Calculated properties

PET-OMAD-S (machine-learned potential) gives Ca2Ag (space group Pnma, no. 62) a formation energy per atom of -0.20 eV/atom.
PET-MAD-S 1.6 (machine-learned potential) predicts that HfSn2TiS8 (space group C2/m) (+1.2% biaxial strain in the (001) plane) has an average volume per atom of 23.1 Å³ per atom.
PET-OMAD-S (machine-learned potential) gives Pd4CuIn (space group C2/m, no. 12) an average volume per atom of 14.8 Å³ per atom.
LAK gives PbZnO2 (space group P4mm, no. 99) a theoretical smallest direct gap of 1.475 eV.
PET-MAD-S 1.6 (machine-learned potential) gives K2CdSiTe4 (space group I-42m, no. 121) ((110)-plane biaxial strain: +3%) a strain energy E_s of 8.315 meV/atom and a ⟨σ_∥⟩ (tension positive) of 1.242 GPa.
BEEF-vdW gives Zr5Al3 (space group I4/mcm, no. 140) (uniaxial strain ε = -0.75% along [001]) (remark: doubtful: the average over energy may be far from the value at the Fermi level itself, and can even change the other way) an average DOS within approximately ±0.4 eV of the Fermi level of 1.113 states/eV per atom.
GGA-PBEsol predicts that BaLaFeTaO6 (space group I-4, no. 82) (uniaxial strain ε = -0.8% along [100]) has an average DOS within approximately ±0.2 eV of the Fermi level of 0.409 states/eV per atom, a spin polarization around the Fermi energy of -100 %, a maximum atom-resolved spin moment of 3.566 Bohr magnetons, a strain energy E_s of 0.489 meV/atom and a uniaxial stress σ (positive in tension) of -1.342 GPa.
HSE gives Cd5S2Se3 (space group I4/mmm) a theoretical E_gap of 0.52 eV.
GGA-PBEsol gives InAl3P3As (space group P3m1, no. 156) a formation energy per atom of -0.42 eV/atom.
TM predicts that UCoGa5 (space group P4/mmm, no. 123) has a maximum atom-resolved spin moment of 1.968 Bohr magnetons.
SOGGA gives Cu2Pb2PBi3 (space group C2) (remark: doubtful: it includes the strain energy of another functional's geometry) a formation energy per atom of 0.26 eV/atom.
SevenNet-l3i5 (machine-learned potential) predicts that NpCo2Ge2 (space group I4/mmm, no. 139) has a formation energy per atom of -0.13 eV/atom.